First-principles data

| compound | space group | theory | atomic volume [Å^3/atom] |
|---|---|---|---|
| rubidium hydrogen sulfide | P4/nmm, tetragonal | r2SCAN+rVV10 | 22.7 |